Cl migration by the interstitial mechanism in Ti2AlC (space group P63/mmc) (at the highest saddle for diffusion in three dimensions, Cl next to 3 Ti and 3 Al, host C displaced off the lattice sites) was studied in DFT (r2SCAN), where its minimum Cl-Ti distance equals 2.18 Å, its minimum Cl-Al distance equals 2.65 Å, its distance from Cl to the nearest ideal C lattice site (vacant) equals 1.82 Å and its Cl jump distance equals 2.32 Å.
Y at the Hf position adjacent to Nb at the Hf position in monoclinic HfO2 (charge state 0) was studied in DFT (r2SCAN) (remark: such values missed their lab check), where its initial-state shift in O 1s core-electron binding energy (ΔCEBE) from its perfect-crystal value, for a single atom 0.6 Å from the defect center equals 0.43 eV, its O 1s binding energy shift from the defect-free crystal in the initial-state approximation, for one atom 2.4 Å from the defect centre (lower value of 2 site types at this distance) equals -0.30 eV, its initial-state ΔEB(O 1s) w.r.t. perfect crystal (one atom at r = 2.4 Å from defect center, higher-valued of 2 site types at this r) equals 0.32 eV, its initial-state shift in O 1s core-electron binding energy (ΔCEBE) from its perfect-crystal value, for a single atom 2.5 Å from the defect center equals -0.32 eV, its initial-state shift in O 1s core-electron binding energy (ΔCEBE) from its perfect-crystal value, for a single atom 2.8 Å from the defect center equals 0.69 eV and its initial-state shift in O 1s core-electron binding energy (ΔCEBE) from its perfect-crystal value, for a single atom 2.9 Å from the defect center equals 0.09 eV.
Within BEEF-vdW on rev-vdW-DF2 geometries, an ordered monolayer of the alkene C8H3F5 (Si-H* + R-CH=CH2 → Si-CH2CH2R*, R = pentafluorophenyl) on Si(111), with one H on each top Si atom (3.13 molecules per nm², 2 per cell) (remark: not checked against measurements) is found to have an average reaction energy per adsorbate (uncoated surface and gas as reference, negative = favourable) of -1.54 eV.
Within DD-PBE0 on HSE06 geometries, Al at the Y position adjacent to Al at the Y position in cubic Y2O3 (charge -1, spin 1/2, on the Y site with 6 O at a mean 2.28 Å and the Y site with 6 O at a mean 2.28 Å, about C1 symmetry, nucleus: Y with 6 O at 2.27 to 2.35 Å, 3.8 Å from the atom with the most spin) is found to have a site spin magnetisation (Voronoi-cell integration) of 0.092 electrons.
Within r²SCAN+rVV10//rev-vdW-DF2, the reaction Ir(CH2CHCH2)* + O* → Ir(CH2CHCH)* + OH* on Ir(100) (remark: this method puts whole depositions too far uphill) is found to have a reaction energy with each species adsorbed separately of -0.40 eV.
Within r²SCAN+rVV10 on r²SCAN geometries, an extra Ta atom in organosilicate glass (SiCOH) with two methyl groups to three Si (charge 0, mean over cells' lowest sites) (remark: not checked against measurements; the glass is a bond-switching model) is found to have a solution energy relative to bulk Ta of 3.99 eV and an insertion energy relative to an isolated Ta atom of -4.32 eV.
Within r²SCAN with HSE06 band edges, Mo at the Ta position in Aurivillius-phase Ta2Bi2SrO9 (space group No. 36) is found to have a highest stable charge state of 1 e and a minimum stable charge state of -1 e.
Within LAK on r²SCAN geometries, an O atom (bonded to 2 In and 2 Zn; 2.74 Å from the defect) at an O vacancy with one H 2.5 Å away (charge -1; as H on metal; the missing O was bonded to 3 In; the metals nearest to the vacant site are In at 1.9 Å, In at 2.2 Å, In at 2.4 Å, In at 2.5 Å and Ga at 3.6 Å) in non-crystalline In–Ga–Zn oxide with [In]:[Ga]:[Zn] = 5:1:6 (remark: such values missed their lab check; a learned potential made the glass; it may ionize in a larger cell; metals trap two of the electrons, and in HSE06 such forms are almost never as stable as charge +1; includes a lasting rearrangement of the glass) is found to have an oxygen-17 quadrupolar coupling C_Q of 1.06 MHz.
Within hybrid DFT (HSE06), Sc at the Zr position adjacent to N at the O position in monoclinic ZrO2 (charge +1, spin 1/2, on the O site with 3 Zr at a mean 2.09 Å, about C1 symmetry, nucleus: O with 3 Zr at 2.06 to 2.13 Å, 2.75 Å from the atom with the most spin) is found to have a smallest-magnitude principal value of the ¹⁷O hyperfine tensor of -3.97 MHz, an intermediate-magnitude principal value of the ¹⁷O hyperfine tensor of -4.04 MHz, a ¹⁷O principal hyperfine coupling constant (largest in magnitude) of -17.0 MHz and a core spin-polarisation contribution to A_iso(¹⁷O) of 3.38 MHz.
perovskite NaTaO3 ((110) film at -2% biaxial strain, space group Pnma, pseudocubic axes a ≤ b, single domain at 0 K and fixed strain) was studied in DFT-LDA (remark: the same calculation in r2SCAN+rVV10 missed its lab check; the soft mode is very sensitive to the pseudopotentials), where its ΔD/(ε0 ΔE) normal to the film between E = ±1 MV/cm equals 124, its out-of-plane polarization change ΔP⊥ under an applied field of 1 MV/cm equals 10.90 μC/cm² and its volumetric energy storage density (ESD) at 1 MV/cm applied across the film thickness equals 5.19 J/cm³.
the reaction Ni(tmeda)Cl2* → NiCl2* + tmeda* on Ni/Si-terminated NiSi(111) precovered with 2.6 H per nm² (1.54 nm² cell, tmeda: tetramethylethylenediamine) was studied in rev-vdW-DF2 (remark: this method missed its lab check on clean surfaces' barriers; the path may rise further; any barrier to entering the layer is left out; only an estimate, as no saddle converged), where its apparent activation energy relative to the gas-phase reactant equals -1.51 eV.
An O atom (bonded to 1 In and 2 Ga at 1.85 to 2.13 Å) in amorphous oxide of In and Ga in the atomic ratio 1:2 (pristine structure from quench run 6) was studied in r²SCAN with semicore states (remark: such values missed their lab check; a learned potential made the glass), where its oxygen-17 quadrupolar coupling C_Q equals 4.85 MHz.
Within HSE06 ΔSCF on r²SCAN+rVV10 geometries, an F atom (in F3S, which has no bond to the surface; bonded to S; F-S 1.58 Å; one of 2 alike) of reacted SF6 (split into F3S (with no bond to the surface), 2 × F (on In) and F (on P)) on bare InP(110) surface (adsorbate coverage of 0.68 per nm²) (remark: not checked against measurements; other products may be lower; less sure, as electrons probably drifted into a level that the hole pulls down) is found to have a chemical shift ΔEb of the fluorine 1s binding energy relative to fluorine bonded to sulfur in SF6 vapour of -1.97 eV.
A C atom (in a molecule with no bond to the surface; bonded to H and 2 C; one of 5 alike) of intact adsorbed benzaldehyde on hydroxylated α-Al2O3(0001), with 15.3 bridging OH per nm² (coverage 0.73 per nm²) was studied in PBEsol ΔSCF on r²SCAN+rVV10 geometries (remark: not checked against measurements; less sure, as electrons probably drifted into a level that the hole pulls down), where its core-level C 1s binding-energy shift (relative to C bonded to H and 2 C in gaseous benzaldehyde, a mean over 5 such atoms) equals -1.20 eV.
the reaction AlH2(acac)* → AlH2* + acac* on Al/Cu-terminated θ-CuAl2(101) (acac: acetylacetonate) was studied in harmonic transition-state theory on optB88-vdW//rev-vdW-DF2 (remark: the same calculation in rev-vdW-DF2 missed its lab check on barriers; DFT didn't follow the whole path), where its log10 of the forward rate constant in s⁻¹ at 200 °C equals 3.2, its log10 of the forward rate constant in s⁻¹ at 300 °C equals 5.1, its log10 of the forward rate constant in s⁻¹ at 400 °C equals 6.5, its log10 of the backward rate constant in site⁻¹ s⁻¹ at 300 °C and unit coverages equals 8.6 and its log10 of the reactive sticking coefficient at 300 °C equals -0.6.
2H-phase MoS2 (P63/mmc) with 12.5% substitution of Ti for Mo (dopant density 2.3×10²¹ cm⁻³) (bulk layered host at its undoped r2SCAN+rVV10 lattice constants, regularly spaced neutral dopants, without spin-orbit effects) was studied in r²SCAN on r²SCAN+rVV10 geometries (remark: not checked against measurements), where its undoped-host energy of the K conduction-band valley measured from the conduction band minimum equals 0.064 eV.